With MS1, we obtain for the (100) surface of Ti5IrGa2 [I4/mmm] (9.0 Å film) a WF of 4.50 eV.